First-principles data

Compound; Space group; System; Theory; Remark; μ_Si in the PAW sphere at defect charge state q = -1 [Bohr magnetons]
galena (lead(II) sulfide); Fm-3m; substitutional Si on the S site; r2SCAN+rVV10; this charge state isn't settled; 0.10